Computed values

| crystal | system | functional | remark | ¹⁷O NMR quadrupolar coupling parameter C_Q [MHz] | asymmetry parameter of the nuclear quadrupole interaction |
|---|---|---|---|---|---|
| amorphous InGaZnO$_{4}$ quenched at 270 K/ps | O atom (bonded to 1 In, 1 Ga and 2 Zn; 3.48 Å from the defect) at interstitial H (charge +1; as a hydroxyl; nearest metals Zn at 2.3 Å, In at 2.5 Å, Zn at 2.8 Å, In at 2.9 Å and Zn at 3.1 Å) | DFT (r2SCAN) | such values missed their lab check; a learned potential made the glass | -2.08 | 0.69 |